[HSE06] CsAg₂PS₄ in I4̄2m, No. 121: calculated minimum direct band gap = 2.91 eV